Crystal	Symmetry	Case	Functional	Remark	Result
La2CuAl	P4/mmm	-	revPBE+D3(BJ)	doubtful: it includes the strain energy of another functional's geometry	formation enthalpy -0.15 eV per atom
AuNi2Sn	P4/mmm, No. 123	ε_biax = +2.4% in the (001) plane	r²SCAN	-	cell volume per atom 14.6 Å3/atom